DFT results

[PBE+D3(BJ)] ordered In0.5Ga0.5Se (P63mc), two-dimensional structure, 2 layers: energy of cleavage = 0.31 J m-2
[rev-vdW-DF2] FeSe (P4/nmm), two-dimensional structure, 2 layers (remark: doubtful): energy of cleavage = 0.39 J m-2